Simulation summary

Crystal & Space group & Functional & Magnetic moment [μB per atom] \\
\hline
KNa2BiO4 & P2/c, No. 13 & r2SCAN+rVV10 & 0.00 \\